| Crystal | Case | Functional | Remark | Mean adsorption energy per O atom (O taken from gaseous H2O minus H2, negative if exothermic) [eV] |
|---|---|---|---|---|
| layer of atomic O on the Si-terminated tetragonal WSi2(112) surface | θ_O = 9.7 atoms/nm² | rev-vdW-DF2 | this method missed its lab check on pure metals; the layer reconstructs the surface, and other reconstructions may be lower | -1.33 |
| a layer of atomic O on the Rh(111) surface | 5.3 O atoms/nm² | r2SCAN+rVV10 on rescaled rev-vdW-DF2 geometries | the same calculation in rev-vdW-DF2 missed its lab check on pure metals; the slab may have a lower magnetic state | 0.30 |
| a layer of atomic O on the Al/Rh-terminated RhAl(110) surface | 10.6 O atoms/nm² | rev-vdW-DF2 | this method missed its lab check on pure metals; the layer reconstructs the surface, and other reconstructions may be lower | -0.55 |